According to r²SCAN+rVV10, a substrate-free HfO2 film 8 cation layers thick, cut parallel to the (-101) plane of the monoclinic P21/c crystal (relaxed in-plane lattice parameters, as-cut surface areas, clean surfaces) (remark: not checked against measurements) has an avg. bond length of surface O (CN = 2) of 2.00 Å, an avg. Bader charge of surface O (CN = 2) of -1.26 e, an avg. bond length of surface O (CN = 3) of 2.10 Å and an avg. Bader charge of surface O (CN = 3) of -1.30 e.